DFT results

compound & symmetry & case & method & remark & surface energy [J/m²] & observed \\
\hline
ordered PbS$_{0.6}$Se$_{0.2}$Te$_{0.2}$(11$\bar{2}$0) & R3m & thickness t = 6.4 Å & DFT-PBE & doubtful: it includes the strain energy of another functional's geometry & 0.42 & - \\
orthorhombic NiGe(001) & - & thickness t = 11.5 Å & DFT-PBE & doubtful: it includes the strain energy of another functional's geometry & 1.40 & - \\
wurtzite MgTe(10$\bar{1}$0) & P6$_3$mc & thickness t = 4.0 Å & PBE+D3 & doubtful: it includes the strain energy of another functional's geometry & 0.38 & - \\
ZrO$_2$(100) & P4$_2$/nmc & thickness t = 9.1 Å & DFT-PBEsol & doubtful: it includes the strain energy of another functional's geometry & 1.53 & ZrO2 (tetragonal, P42/nmc): mean surface energy 0.9 J/m² (powder, nanostructure, surface enthalpy, nanocrystalline, area from XRD crystallite size, oxide melt solution calorimetry) \\
CsCl-type NiMn(110) & - & thickness t = 8.1 Å & SevenNet-0 (machine-learned potential) & - & 1.48 & - \\
AlB2-type NbB$_2$(11$\bar{2}$0) & - & thickness t = 6.2 Å & WC & doubtful: it includes the strain energy of another functional's geometry & 3.02 & - \\
C11b WSi$_2$(110) & - & thickness t = 4.5 Å & DFT-PBEsol & - & 2.50 & - \\
L10 NiCu & P4/mmm & (110) surface, 3.4 Å film & MEAM (force field) & - & 1.57 & - \\